Calculated properties

According to HSE06@PBE, ordered YTa0.5Nb0.5O4 (space group Immm, no. 71) (P = 20 GPa) has a computed smallest direct gap of 4.633 eV.